Crystal & Symmetry & System & Functional & Remark & Result \\
\hline
Y3IrIn5 & P-62m & 193Ir Mössbauer spectrum & r²SCAN & - & ΔE$_Q$(Ir) -0.08 mm/s; electric field gradient (EFG) V$_{zz}$ at iridium nuclei -0.50 ×10²¹ V/m²; η of the EFG at Ir 0.00 \\
Ti-Ir-Ga compound Ti$_3$Ir$_2$Ga$_3$ & P$\bar{6}$2m, hexagonal & - & r²SCAN & - & electric field gradient (EFG) V$_{zz}$ at iridium nuclei 9.87 ×10²¹ V/m²; η of the EFG at Ir 0.00 \\
Ba-Rh-Au compound Ba$_8$RhAu$_2$ & C2/m, monoclinic & - & r2SCAN+rVV10 & - & partial DOS of Ba 5d states at E$_F$ per eV and Ba atom 0.76; partial DOS of Rh 4d states at E$_F$ per eV and Rh atom 0.12; partial DOS of Au 5d states at E$_F$ per eV and Au atom 0.033 \\
Cu$_2$InAlSe$_2$S$_2$ & P1, triclinic & - & r²SCAN & - & m$_{pol}$ (holes) 0.92 m₀ \\
Sm11Ni4In9 & Cmmm & - & r²SCAN & - & E$_{hull}$ 0.0 meV atom⁻¹ \\
Sr$_2$TaN$_3$ (strontium tantalum nitride) & Cmc2$_1$, orthorhombic & S atom occupying a N lattice site (S$_{N}$), site 8b at 0.14 0.2 0.53, in the growth that favours it most & r2SCAN with HSE06 band edges & further charges may be stable & formation energy (charge +1, Fermi level at VBM) -0.26 eV \\
Hf$_3$SiO$_8$ & I$\bar{4}$2m, tetragonal & Mn atom occupying a Hf lattice site (Mn$_{Hf}$), site 4d at 0 0.5 0.25 & r2SCAN with HSE06 band edges & - & double donor level (+1/+2) above E$_v$ 0.54 eV; double donor level (+1/+2) below E$_c$ 5.77 eV; donor level (0/+1) above E$_v$ 0.85 eV; donor level (0/+1) below E$_c$ 5.47 eV; acceptor level (−1/0) above E$_v$ 2.34 eV; acceptor level (−1/0) below E$_c$ 3.97 eV \\
Ti$_2$MnCoIr$_2$Ga$_2$ & P$\bar{4}$m2, tetragonal & - & r2SCAN + spin-orbit coupling & - & magnetic anisotropy constant K -1.69 MJ/m³; magnetic anisotropy ΔE -0.59 meV per magnetic atom \\